DFT results

WMoO6 (P21) by DFT (PBE) (remark: doubtful: it includes the strain energy of another functional's geometry) -> ΔEf -2.1 eV per atom
CsO6Te2 (R-3m, #166) by DFT (PBE) -> ΔEf -1.1 eV per atom
Ge3Os2 (P-4c2, #116) by MACE-MPA-0 (machine-learned potential) -> ΔEf -0.1 eV per atom
GdRu2Si2 (I4/mmm, #139) by PET-OMat-S (machine-learned potential) -> ΔEf -0.9 eV per atom
BrI2In3 (P-6m2, #187) by MS2 -> ΔEf -0.5 eV per atom
ordered Ta0.5Nb0.5Al3 (C2/m, #12), C2/m configuration, 83% heteroatomic pairs by DFT (PBE) (remark: doubtful: it includes the strain energy of another functional's geometry) -> ΔEf -0.4 eV per atom
CdGeCO (R3m) by SevenNet-0 (machine-learned potential) -> ΔEf 0.3 eV per atom
Ga5InSb6 (P3m1, #156) by r2SCAN+D3(BJ) (remark: doubtful: it includes the strain energy of another functional's geometry) -> ΔEf -0.2 eV per atom
S2Ti3 (R32, #155) by DFT (PBE) -> ΔEf -0.9 eV per atom
tantala (Ta2O5) (Pmmn, #59) by SevenNet-l3i5+D3(BJ) (machine-learned potential) -> ΔEf -2.8 eV per atom; vs experimental value: Ta2O5 (phase not stated): formation enthalpy = -488.8 kcal/mol, or -3.028 eV/atom (298 K, combustion calorimetry)
AuSn8Sb (C222) by BLYP (remark: doubtful: it relaxed to a cell whose proportions differ from the given one's by over 8%) -> ΔEf 0.1 eV per atom
AlS2ScSe (P2/m, #10) by DFT (PBEsol) -> ΔEf -1.2 eV per atom
Br2MoN2Nb (P-6m2, #187) by PBE+D3(BJ) -> ΔEf -0.1 eV per atom
C2In2Sr3Zr3 (P-4m2, #115) by DFT (PBEsol) -> ΔEf -0.1 eV per atom
3C-silicon carbide (F-43m, #216) by DFT (PBE) (remark: doubtful: it includes the strain energy of another functional's geometry) -> ΔEf -0.3 eV per atom; vs experimental value: formation enthalpy = -65.3 kJ/mol (β, cubic, 298 K)
Ag3VO4 (C2/c) by PBE+U -> ΔEf -1.2 eV per atom